{"formula": "Ba2SrTi2O7", "sg": "I4/mmm", "xc": "r²SCAN with the gap of HSE06, with independent particles", "Im(ñ) of the film at 633 nm": 0.00, "633 nm refractive index (RI) of the film": 2.21}
{"formula": "Tl4As2O7", "sg": "P-3m1", "xc": "r²SCAN+rVV10 with the gap of HSE06, with independent particles", "Im(ñ) of the film at 633 nm": 0.00, "633 nm refractive index (RI) of the film": 2.24}
{"formula": "SiSe2", "sg": "Fdd2", "xc": "r²SCAN with the gap of HSE06, with independent particles", "Im(ñ) of the film at 633 nm": 0.00, "633 nm refractive index (RI) of the film": 2.53}
{"formula": "GeSe2", "sg": "Fdd2", "xc": "r²SCAN with the gap of HSE06, with independent particles", "Im(ñ) of the film at 633 nm": 0.00, "633 nm refractive index (RI) of the film": 2.76}
{"formula": "beta-Li2TiO3", "xc": "r²SCAN with the gap of HSE06, with independent particles", "Im(ñ) of the film at 633 nm": 0.00, "633 nm refractive index (RI) of the film": 2.10}
{"formula": "BaSrPb2O6", "sg": "Pmc21", "xc": "r²SCAN with the gap of HSE06, with independent particles", "Im(ñ) of the film at 633 nm": 0.59, "633 nm refractive index (RI) of the film": 2.74}
{"formula": "Cs2In4O7", "sg": "P-31m", "xc": "r²SCAN+rVV10 with the gap of HSE06, with independent particles", "Im(ñ) of the film at 633 nm": 0.00, "633 nm refractive index (RI) of the film": 2.02}
{"formula": "wolframite InTaO4", "sg": "P2/c", "xc": "r²SCAN with the gap of HSE06, with independent particles", "Im(ñ) of the film at 633 nm": 0.00, "633 nm refractive index (RI) of the film": 2.09}
{"formula": "Tl2Re3S6", "sg": "C2/c", "xc": "r²SCAN+rVV10 with the gap of HSE06, with independent particles", "Im(ñ) of the film at 633 nm": 0.00, "633 nm refractive index (RI) of the film": 3.72}
{"formula": "Ba3Mo2O9", "sg": "R-3c", "xc": "r²SCAN with the gap of HSE06, with independent particles", "Im(ñ) of the film at 633 nm": 0.00, "633 nm refractive index (RI) of the film": 2.17}
{"formula": "CaTiGeO5", "sg": "C2/c", "xc": "r²SCAN with the gap of HSE06, with independent particles", "Im(ñ) of the film at 633 nm": 0.00, "633 nm refractive index (RI) of the film": 2.03}
{"formula": "MgCd2ZnTe4", "sg": "I-4", "xc": "r²SCAN with the gap of HSE06, with independent particles", "Im(ñ) of the film at 633 nm": 0.00, "633 nm refractive index (RI) of the film": 2.84}